First-principles data

B2GP-PLYP-D3(BJ)//ωB97X-D3(BJ) run on gas-phase dissociative electron attachment e⁻ + MgCl(NEt2) → MgCl + NEt2⁻ (remark: not checked against measurements) finished: 0 K thermochemical threshold energy = 2.34 eV
TASK on r2SCAN geometries run on F-43m SiGe containing 2.2×10²⁰ cm⁻³ of P_Ge defects (0.926% of Ge sites), ordered alloy, periodic array of neutral dopants, at the undoped r2SCAN lattice, no spin-orbit coupling (remark: not checked against measurements) finished: position of the L conduction-band minimum relative to Ec before doping = 0.541 eV, Δ(EL − Ec) of the L conduction valley on doping = 0.037 eV
DD-RSH-CAM run on cubic In2O3, Mn_In, on the 24d site with 6 O neighbours at a mean 2.19 Å (remark: a lower state may be missing; less sure for a partly filled d or f shell; the host's gap may be too wide; this method missed its lab check) finished: (0/+1) level relative to the valence band maximum = 1.45 eV, (0/+1) level's depth below the conduction band minimum = 2.23 eV
ωB97M-V/SMD//B3LYP-D4 with no outer waters run on the aqueous conversion of [As(HPO4)(OH)4]⁻ (trigonal bipyramidal, singlet, ligand bound by 1 phosphoryl O, protonated at phosphoryl O) to [AsO(HPO4)(OH)2]⁻ (tetrahedral, singlet, ligand bound by 1 phosphoryl O, protonated at phosphoryl O), balanced by liquid water; ligand, in any protonation state: phosphate (remark: not checked against measurements) finished: change in standard Gibbs free energy at 25 °C = -3.7 kJ/mol
r2SCAN run on amorphous In-Ga-Zn oxide (In:Ga:Zn = 2:1:1), O atom (bonded to 2 In and 1 Ga at 1.82 to 2.23 Å), defect-free, quenched sample 1 (remark: such values missed their lab check; a learned potential made the glass) finished: nuclear quadrupole coupling constant C_Q of ¹⁷O = 4.41 MHz, quadrupolar asymmetry = 0.50
r2SCAN+rVV10//rev-vdW-DF2 run on reaction CNH* → NH* + C* on Si-terminated TiSi(210) (axes b < c < a) (remark: the same calculation in rev-vdW-DF2 missed its lab check) finished: activation barrier relative to the adsorbed reactant = 1.22 eV
ωB97M-V/C-PCM//B3LYP-D4 run on aqueous cleavage of the Si-H bond of Si(OH)-H on an edge of a ten-atom cage cut from silicon and capped with H, as on a (100) face (a cluster model of silicon) by HF2⁻, 3 further explicit waters, etchant at 1 mol/L, associative path (remark: this method missed its lab check) finished: Gibbs energy of activation at 25 °C taken as the largest increase from the reactants or any preceding minimum = 87.1 kJ/mol, log10 of the Eyring rate constant per bond (s⁻¹) at 25 °C and 1 M etchant = -2.5
r2SCAN+rVV10 run on amorphous SiOCN network in which 11% of the atoms are hydrogen (simulation cell Si40O40N18C10H14), reaction Si-O + H2 → Si-H + H-O of one molecule with one Si-O bond, at one 1.63 Å bond picked as typical, with the attacked Si bonded to 2 O, 1 N and 1 C, and the leaving O to 2 Si at an angle of 126° to the bond, with the molecule beside it, before it reacts (remark: the glass is a bond-switching model) finished: Bader atomic charge Q of the attacked silicon centre = 3.05 e, Bader charge of the leaving oxygen = -1.64 e, Bader charge on the attacking H atom of the molecule = -0.02 e, q_Bader(transferred H) = 0.03 e
ωB97M-V//r2SCAN+rVV10 run on amorphous Ta2O5 with 4.7 OH per nm², reaction HfCp2Cl2 → Hf(C5H5)2Cl* + Cl* (HfCp2Cl2 = dichlorobis(cyclopentadienyl)hafnium), 1.27 nm² cell (remark: not checked against measurements; one patch of a glass that a learned potential made; the slab has a lower form) finished: adsorbed-product state energy with respect to the isolated reactants = -1.48 eV
HSE06 run on 4H-SiC (P63mc), F on C's site next to a vacancy of C, 4H polytype, charge +2, spin 1/2, on the quasi-cubic site of C and the quasi-cubic site of C, about C1 symmetry, nucleus: Si with 4 C at 1.88 to 1.89 Å, 6.26 Å from the atom with the most spin (remark: the isotropic part lacks core polarization) finished: ²⁹Si isotropic hyperfine coupling constant = -15.6 MHz, anisotropic ²⁹Si hyperfine constant b (A∥ = a + 2b) = -2.32 MHz
r2SCAN run on amorphous In-Ga-O with In:Ga = 1:1, O atom (bonded to 1 In and 2 Ga; to 2 In and 2 Ga without the defect; 3.60 Å from the defect) at interstitial H (charge -1; as a hydroxyl; nearest metals Ga at 2.4 Å, In at 2.6 Å, In at 2.7 Å, Ga at 2.8 Å and Ga at 2.9 Å) (remark: not checked against measurements; a learned potential made the glass; the structure isn't a minimum in HSE06; metals trap two of the electrons, and in HSE06 such forms are almost never as stable as charge +1; includes a lasting rearrangement of the glass; without the cell's charged background, about 0.2 eV higher per unit of positive charge; with the core hole its sign may differ) finished: initial-state ΔBE(O 1s) vs. the O mean in the defect-free film = 0.39 eV, initial-state ΔBE(O 1s) vs. the same atom without the defect = 0.41 eV
r2SCAN run on amorphous InGaZnO4, O atom (bonded to 2 In and 2 Zn; 3.22 Å from the defect) at an O vacancy holding one H (charge -1; as H on metal; the missing O was bonded to 3 In and 1 Ga; nearest metals In at 1.6 Å, In at 1.8 Å, In at 2.2 Å, Zn at 3.5 Å and Ga at 3.6 Å) (remark: not checked against measurements; a learned potential made the glass; metals trap two of the electrons, and in HSE06 such forms are almost never as stable as charge +1; without the cell's charged background, about 0.2 eV higher per unit of positive charge; with the core hole its sign may differ) finished: initial-state ΔBE(O 1s) vs. the O mean in the defect-free film = 0.32 eV, initial-state ΔBE(O 1s) vs. the same atom without the defect = -0.05 eV
rev-vdW-DF2 run on CCH2CH2C adsorbed on the Ir (111) facet finished: Bader charge on the adsorbate (net) = -0.47 e, adsorbate-induced work function change, one adsorbate per 1.03 nm² = -0.77 eV, highest harmonic vibrational frequency of the adsorbate = 2982 cm-1
ωB97M-V//ωB97X-D3(BJ) run on reaction MoCl5(SH)(g) + e⁻ → MoCl5⁻(g) + SH(g) (remark: not checked against measurements; far from the other functionals) finished: 0 K thermochemical threshold energy = -3.95 eV
HSE06 run on w-AlN, Ru_Al (remark: a charge may not be stable) finished: lower end of the stable charge-state range = -3 e
PBEsol run on Mg_6 cluster on graphene, lowest form found, unreacted with the surface (remark: the same calculation in r2SCAN+rVV10 missed its lab check; a larger cell may hold a lower, longer shape) finished: energy gain per atom on clustering of isolated adatoms (positive if clustering is favorable) = 0.52 eV, energy required to detach a single atom from the cluster onto the bare surface as an isolated adatom = 0.62 eV, energy per metal atom referenced to the bulk phase of the metal = 1.14 eV, cohesive energy per atom of the adsorbed cluster, including its bonding to the surface, vs. free atoms (positive = bound) = 0.58 eV, fragmentation energy into adsorbed clusters of 4 and 2 atoms = 1.20 eV, fragmentation energy into adsorbed clusters of 3 and 3 atoms = 1.78 eV
PBE0-D3(BJ)/SMD//B3LYP-D4 with no outer waters run on aqueous conversion of [Ti(C6H4O2)(OH)2(H2O)2] (distorted octahedral, singlet, ligand bound by 2 phenolic O) to [Ti(C6H4O2)(OH)2(H2O)] (trigonal bipyramidal, singlet, ligand bound by 2 phenolic O), balanced by liquid water; ligand, in any protonation state: catecholate (remark: not checked against measurements) finished: change in standard Gibbs free energy at 25 °C = 0.2 kJ/mol
PBE0-D3(BJ) run on gaseous [Al(OtBu)3]2 finished: shortest Al-O bond in the coordination sphere of the central atom = 1.690 Å, longest Al–O distance from central atom to ligand = 1.831 Å, partial charge on the central Al from IAO population analysis = 1.33 e, atoms-in-molecules (AIM) charge of the central Al atom = 2.55 e, distance between the two central atoms = 2.773 Å
PBE0-D3(BJ)//ωB97X-D3(BJ) run on gas-phase dissociative electron attachment e⁻ + AuMe(N2) → Au(N2) + CH3⁻ (remark: not checked against measurements; a ligand is only loosely held, with no true bond) finished: 0 K thermochemical threshold energy = 3.27 eV
r2SCAN+rVV10//rev-vdW-DF2 run on transfer of one I atom from adsorbed cyclo[CH(SiI)CHCHCHCH] to the surface, giving cyclo[CH(Si)CHCHCHCH]*, on the silicon-terminated (10-12) facet of TaSi2 (remark: the same calculation in rev-vdW-DF2 missed its lab check; the barrier may be too low, as DFT didn't follow the whole path) finished: activation barrier relative to the adsorbed reactant = 0.06 eV
r2SCAN+rVV10//rev-vdW-DF2 run on MoO(NH3)Cl4 on β-Mo2N(001) with both Mo and N atoms in the terminating layer (remark: the same calculation in rev-vdW-DF2 missed its lab check) finished: ΔEf (vs. Mo(s), HCl(g), NH3(g), H2O(g), H2(g)) = -7.48 eV
LC-ωPBE-D3(BJ)/SMD//B3LYP-D4 with no outer waters run on reaction [Ru(H2O)6]³⁺ + C5H7NO4²⁻ ⇌ [Ru(C5H8NO4)(OH)(H2O)3]⁺ + 2 H2O in aqueous solution, ligand, in any protonation state: L-glutamate (remark: the same calculation in ωB97M-V/SMD missed its lab check; the method's mean absolute error on like measurements is 8.8 log units) finished: log10 of the association constant at 25 °C = 40.2
r2SCAN+rVV10 run on Se-site P in free-standing 1T-HfSe2 single layer (remark: depends on the cell's size; a lower bound, as the guest's own compounds aren't counted; not checked against measurements) finished: formation energy of the neutral defect under Hf-rich conditions, with P from black P = -0.02 eV, formation energy of the neutral defect under Se-rich conditions, with P from black P = 2.18 eV
optB88-vdW//rev-vdW-DF2 run on CH4 adsorbed on Mo(110) (remark: the same calculation in rev-vdW-DF2 missed its lab check on binding energies) finished: Gibbs adsorption energy within the harmonic approximation at 200 °C and 10 Pa = 0.61 eV, Gibbs adsorption energy within the harmonic approximation at 300 °C and 10 Pa = 0.76 eV, Gibbs adsorption energy within the harmonic approximation at 400 °C and 10 Pa = 0.90 eV